DFT results

compound & case & method & remark & BE(Mo 3d5/2) relative to the Fermi edge with single-line experimental calibration [eV] & Mo 3d5/2 CLS relative to the substrate component [eV] \\
\hline
Mo(110)-(2×1)-O (θ = 1/2, 3-fold hollow sites) & surface Mo atom (bonded to 2 O and 10 Mo, and to N of the adsorbate; 1.0 Å below the adsorbate-free surface's top heavy atom) beside intact adsorbed N2O, coverage 0.89 per nm² & PBEsol ΔSCF on r²SCAN+rVV10 geometries & at best metastable, as a reacted form is lower & 228.38 & 0.48 \\